r²SCAN run on h-BN in P63/mmc, V(B)–O(N) pair, at the measured lattice, charge -1, C2v symmetry, atom: the defect's O, with 2 B as neighbours finished: B-O-B angle = 127 degrees